Computed values

DFT-LDA gives cubic LaAlO3 (No. 221) (biaxial ε∥ = -0.8%, (001) plane) an electron effective mass of 0.49 mₑ.
r2SCAN meta-GGA gives HfTi2SiO8 (No. 6) (+3% [010] uniaxial strain, lateral dimensions fixed) an electron effective mass of 1.34 mₑ.
DFT-LDA predicts that LiBiZr2Se6 (No. 25) (P = 1 GPa) (remark: doubtful: the gap is so narrow that the bands may be inverted) has an electron effective mass of 0.58 mₑ.
DFT (PBEsol) predicts that ScInN2 (R-3m) has an electron effective mass of 0.69 mₑ.